Simulation summary

Bi3 Sb1 Se3 Te3, 2D sheet / GGA-PBEsol (remark: doubtful) / valence band maximum below the vacuum level: 5.72 eV
matlockite-type BaFCl(100) surface [No. 129], 8.9 Å film / vdW-DF-cx / valence band maximum below the vacuum level: 6.20 eV
germanium carbide (GeC) [No. 194], 2D sheet, 5 layers / rev-vdW-DF2 / valence band maximum below the vacuum level: 5.12 eV
ordered In0.5Ga0.5Se, 2D sheet / vdW-DF-C09 (remark: doubtful) / valence band maximum below the vacuum level: 6.13 eV